Computed values

When a Cd-for-Al substitution in chalcopyrite AgAlTe2 (substituted fraction x = 1/8) is calculated with PBEsol, the substitution energy is 0.82 eV. When a neutral Ti vacancy defect in cubic Ti2MnFe (space group Fm-3m, #225) (32-atom host supercell) is calculated with PBEsol, the DOS near E_F (about ±0.4 eV) is 0.943 states/eV per atom, the spin polarisation in the vicinity of the Fermi level is -36.19 %, the M_tot per cell is 7.063 μ_B and the highest spin moment of any atom is 1.131 μ_B. When a H-for-O substitution (site 1 of 2) in rhombohedral MgAl2TiO6 (space group R3, #146) (substituted fraction x = 1/24) is calculated with PBEsol, the substitution energy is 5.48 eV. We ran SevenNet-0 (machine-learned potential) on an Y-for-U substitution in tetragonal UNi2Ge2 (space group I4/mmm, #139) (substituted fraction x = 1/6) and found that its substitution energy is -1.46 eV. We ran r2SCAN on Ga substituting for Zn (next to 3 Se and 1 Te) in Zn5Se4Te (space group Cm) (1 in 15) and found that its unit cell dimension a is 7.073 angstrom, its unit-cell edge length b is 20.40 angstrom, its c-axis length is 4.113 angstrom, its average distance from the impurity site to the 4 nearest atoms is 2.603 angstrom and its lattice volume change on a per-atom basis is 1.455 %. We ran HISS on a (110)-oriented surface of tetragonal BaLa3 (space group P4/mmm, #123) (thickness t = 13.1 Å) and found that its DOS near E_F (about ±0.2 eV) is 1.478 states/eV per atom. We ran r2SCAN on an In-for-Ta substitution (site 1 of 2) in 4Hb-TaSe2 (space group P6_3/mmc, #194) (substituted fraction x = 1/16) (remark: doubtful: it includes the strain energy of another functional's geometry) and found that its substitution energy is 1.95 eV. We ran r2SCAN on a (100)-oriented surface of tetragonal LaPdZnGa2 (space group I-4m2, #119) (thickness t = 6.5 Å) and found that its average distance from each atom to its closest neighbor is 2.621 angstrom, its extent of the slab's atomic coordinates along the surface normal is 4.859 angstrom and its smallest interatomic separation is 2.438 angstrom. We ran PBEsol on a thin (0001)-oriented layer of VSn2 (approximately 7 Å thick) and found that its theoretical VBM–CBM gap is 0.00 eV. When monoclinic Sr4SbBr5 (space group C2/m, #12) is calculated with PBEsol, the theoretical VBM–CBM gap is 1.38 eV. We ran optB88-vdW on a (0001)-oriented surface of D019 Ni3In (thickness t = 4.2 Å) and found that its magnetic moment per atom is 0.30 μ_B/atom. When the (100) surface of Ti2Co2Cu (space group P4/mbm) (13.3 Å film) is calculated with PBEsol, the workfunction is 3.91 eV. We ran r2SCAN on a (100)-oriented surface of tetragonal Mg2HgZn2Se5 (space group I-4m2, #119) (thickness t = 6.2 Å) and found that its specific surface energy is 0.44 J/m2. Measurements on Bi2Te2Se (R-3m) find a band gap of 0.3 eV (n-type). We ran SG4 on monoclinic Bi2Te2Se (space group P2_1/m, #11) and found that its theoretical E_g^dir is 0.501 eV. Experimentally, Ti2AlC (P63/mmc) has a band gap of 0 eV (MAX phase, a metal, no gap). We ran PBEsol+DMFT on 211 MAX phase Ti2AlC and found that its theoretical VBM–CBM gap is 0.00 eV. When a neutral Te vacancy (site 2 of 6) in a sheet of InGa2Te3 (36-atom cell, from the pure elements) is calculated with PBEsol, the energy of formation is 2.16 eV.